First-principles data

## InSbTe₃ (space group P3m1, #156)
rVV10 results
computed band gap Eg: 0.00 eV

## Al₆GaInP₈ (space group Cm, #8)
SevenNet-l3i5+D3(BJ) (machine-learned potential) results
volume: 20.8 Å^3/atom

## GaSbO4 (space group P2/c)
LAK results
onset energy of strong light absorption (abs. coeff. 10/μm): 4.573 eV
reflectance (589 nm): 11.34 %
RI at 589 nm: 2.016
k at 589 nm: 0.000
RI at 193 nm: 2.111
k at 193 nm: 0.415

## CdGa2SiAs4 (space group I-42m)
TASK results
hole effective mass (harmonic mean over directions): 0.178 m₀